rutile O₂Ti in P4₂/mnm, Mo interstitial by DD-RSH-CAM (remark: a lower state may be missing; the guest may have taken a host atom's site; less sure for a partly filled d or f shell; an unsure finite-size correction; this method missed its lab check) → ε(5+/6+) − E_v 2.50 eV, E_c − ε(5+/6+) 1.58 eV
silicon (001) (clean, 2x1 reconstruction), band of the Si-P stretch of PH2 bonded to Si (mixed with the motion of the slab's own bonds; one mode per cell) at the reacting site after the step PH3(g) → PH2* + H* (at the two atoms of one dimer (bare Si and bare Ge)), cell covering 2.4 square nanometres by PBEsol (remark: not checked against measurements; the product may have lower forms; rough, from few k-points) → in-plane IR intensity per cell (x + y) 17 km/mol
InP:Si (F-43m, N_Si = 6.1×10²⁰ cm⁻³, 3.12% of In sites), periodic impurity array (q = 0), undoped r2SCAN+rVV10 latt. params., w/o SOC by TASK on r²SCAN geometries (remark: not checked against measurements) → height of the Fermi level above the conduction band bottom for rigid-band doping of the pure crystal to the same free-electron density 0.734 eV, density of states at the Fermi energy for a rigid-band model of the pristine host with equal electron density 4e+21 per eV per cm³
reaction MoCp(CO)2(NO)* + H* → Mo(CO)2(NO)* + CpH* on Mo(110) precovered with 4.6 H per nm², 1.75 nm² of surface per periodic cell by RPBE//rev-vdW-DF2 (remark: the barrier may be too high, as the path starts above the reactants' lowest state; the path may rise further; only an estimate, as no saddle converged; further bonds break past the saddle) → E_TS − E_IS, with the reactants adsorbed separately as the initial state 3.37 eV
the gas-phase dissociative electron attachment e⁻ + GaMe(PH3) → Ga(PH3)⁻ + CH3 by ωB97M-V//ωB97X-D3(BJ) (remark: not checked against measurements) → E_th (thermochemical, 0 K) 2.40 eV
SrIrO₃/t-PbZr₀.₅Ti₀.₅O₃ (P4mm)/SrIrO₃ (001) junction with SrO-terminated electrodes at zero bias (short circuit), 17 cation planes thick, ending in (Zr,Ti)O2, ordered alloy, cubic perovskite SrIrO3 strained to fit the film, abrupt single-domain model, planes counted from the interface that the polarization points away from by r²SCAN+rVV10 (remark: not checked against measurements) → avg. cation Bader charge, cation plane no. 1 2.46 e, avg. cation Bader charge, cation plane no. 2 1.41 e, avg. cation Bader charge, cation plane no. 3 2.47 e, avg. cation Bader charge, cation plane no. 4 1.41 e, avg. cation Bader charge, cation plane no. 5 2.47 e, avg. cation Bader charge, cation plane no. 6 1.41 e
Sc in P63/mmc, I1 stacking fault on (0001) by RPBE on r²SCAN geometries (remark: not checked against measurements) → fault energy per unit area 78.1 mJ/m²
pristine NiAl(110), I atom (bonded to 2 Ni and 2 Al of the surface) of reacted TiI4 (split into I3Ti (on Ni) and I (on Al and Ni)), 1.08 nm⁻² coverage by r²SCAN ΔSCF on r²SCAN+rVV10 geometries (remark: not checked against measurements; other products may be lower) → core-level I 3d5/2 binding-energy shift (relative to I bonded to Ti in gaseous titanium tetraiodide, after adding the adsorbate-free surface's work function) -1.41 eV, initial-state part of the I 3d5/2 shift (relative to I bonded to Ti in gaseous titanium tetraiodide, after adding the adsorbate-free surface's work function) 0.95 eV, final-state (screening) part of the I 3d5/2 shift (relative to I bonded to Ti in gaseous titanium tetraiodide, after adding the adsorbate-free surface's work function) -2.36 eV
O₃ on defective single-layer MoS₂ (unsupported), with 1 in 16 S sites of the top S layer vacant, coverage 0.72 per nm², reacted: split into O (on Mo) and O2 (unbound), 1 O-O bond opened by RPBE-D3//r²SCAN+rVV10 (remark: not checked against measurements; other products may be lower) → ΔE_ads, reactive, from the gas phase (exothermic < 0) -5.43 eV
clean Cu(111), reaction HfCp(NMe2)3 → C11H22HfN3* + H* (by C-H scission; HfCp(NMe2)3 = (cyclopentadienyl)tris(dimethylamido)hafnium) at a full inhibitor layer of methanesulfonic acid (bound by MeSO3H → CH3SO3* + ½ H2; 5.4 per nm²), 1.48 nm² slab cell, gas phase at 10 Pa by transition-state theory on optB88-vdW//r²SCAN+rVV10 (remark: not checked against measurements; a spectator ligand has slipped on or left its metal; an unconfirmed saddle; assumes that the H is carried off; the inhibitors move aside, over an unknown barrier; the reference layer relaxed to a lower form; with estimated vibrations) → log10 of the site-normalized net reaction rate in s⁻¹ at 150 °C, with competing channels neglected -12.6, log10 of the site-normalized net reaction rate in s⁻¹ at 250 °C, with competing channels neglected -10.7, log10 of the site-normalized net reaction rate in s⁻¹ at 350 °C, with competing channels neglected -9.4
amorphous InGaZnO4 (cooled at 3 K/ps), Ga atom (bonded to 5 O; to 4 O without the defect; 2.66 Å from the defect) at interstitial H (charge -1; as a hydroxyl; nearest metals Zn at 2.5 Å, Zn at 2.6 Å, Ga at 2.7 Å, Zn at 2.8 Å and Ga at 3.2 Å) by r2SCAN (remark: not checked against measurements; a learned potential made the glass; metals trap two of the electrons, and in HSE06 such forms are almost never as stable as charge +1; includes a lasting rearrangement of the glass; without the cell's charged background, about 0.2 eV higher per unit of positive charge; with the core hole its sign may differ) → Ga 1s XPS binding energy shift (initial-state approximation) referenced to the mean of all Ga sites in the defect-free film 0.55 eV, Ga 1s binding energy shift in the initial-state approximation, relative to the same atom without the defect 0.46 eV
amorphous SiO2 with 2.1 OSiMe3 and 2.1 OH per nm², F atom (bonded to Si of the surface) of reacted MoF6 (split into CH3F5Mo (with CH3 from the slab, with no bond to the surface) and F (on Si)), 0.69 nm⁻² coverage by r²SCAN ΔSCF on r²SCAN+rVV10 geometries (remark: not checked against measurements; one small patch, and a learned potential made the glass; the surface is metastable, as it has a lower form; other products may be lower) → F 1s core-level shift with respect to Mo-bound F in gaseous MoF₆ -1.50 eV, F 1s binding-energy shift excluding final-state relaxation, relative to F bound to Mo in gaseous MoF₆ -1.66 eV, final-state contribution to the F 1s core-level shift relative to F bonded to Mo in gas-phase MoF₆ 0.16 eV
gas-phase dissociative electron attachment e⁻ + GaMe3(OH2) → GaMe3⁻ + H2O by ωB97M-V//ωB97X-D3(BJ) (remark: not checked against measurements) → E_th (thermochemical, 0 K) 0.58 eV
gaseous RhCp(C2H4)2, name: (cyclopentadienyl)bis(ethylene)rhodium by ωB97M-V//ωB97X-D3(BJ) → energy change of the cation on relaxation from the neutral geometry -0.60 eV
gaseous SbOCl3, name: trichlorooxoantimony by binary-encounter-Bethe (BEB) theory on Hartree-Fock orbitals with an ωB97M-V threshold (remark: not checked against measurements) → electron-impact total ionization cross section (TICS) at 12 eV 0.189 Å², electron-impact total ionization cross section (TICS) at 15 eV 1.10 Å², electron-impact total ionization cross section (TICS) at 20 eV 4.22 Å², electron-impact total ionization cross section (TICS) at 30 eV 8.72 Å², electron-impact total ionization cross section (TICS) at 50 eV 12.5 Å², electron-impact total ionization cross section (TICS) at 70 eV 13.4 Å²
gas-phase dissociation GeCl4(PMe3)⁻ → GeCl3(PMe3) + Cl⁻ by ωB97M-V//ωB97X-D3(BJ) (remark: not checked against measurements) → dissociation energy at 0 K 1.42 eV